{"formula": "yttrium platinum arsenide YPt3As", "sg": "I4mm", "case": "(100) surface plane, 8.0 Å thin film", "xc": "DFT (LDA)", "electronic density of states near the Fermi level (within about 0.2 eV) [states/eV per atom]": 0.647}
{"formula": "Cu-In compound Cu11In9", "sg": "P2/m", "case": "Pb at the In position (PbIn) (site 1 of 5), 1 out of 18", "xc": "HISS", "electronic density of states near the Fermi level (within about 0.4 eV) [states/eV per atom]": 0.206}